Calculated properties

At the r2SCAN level, tetragonal K₂InGaSn₄ (space group #122) shows a formation energy of -0.26 eV atom⁻¹.